[r2SCAN] amorphous indium-gallium oxide (1:2 In:Ga), O atom (bonded to 2 In and 1 Ga; 3.82 Å from the defect) at interstitial H (charge -1; as a hydroxyl; nearest metals In at 2.6 Å, In at 2.7 Å, Ga at 2.9 Å, Ga at 3.0 Å and Ga at 3.2 Å) (remark: such values missed their lab check; a learned potential made the glass; metals trap two of the electrons, and in HSE06 such forms are almost never as stable as charge +1; includes a lasting rearrangement of the glass): ¹⁷O C_Q = 4.98 MHz, EFG asymmetry parameter η = 0.18